DFT results

BaAg4Te3 [Cmcm]; HSEsol; calculated band-gap energy 0.82 eV
InAl7N8 [Cm]; hybrid DFT (HSE06); calculated band-gap energy 4.57 eV
CaZr(BO3)2 [R-3]; DD-r2SCANH with spin-orbit coupling; calculated band-gap energy 8.02 eV
PbSb₂Te₄ [R3̄m, rhombohedral]; hybrid DFT (HSE06); calculated band-gap energy 0.46 eV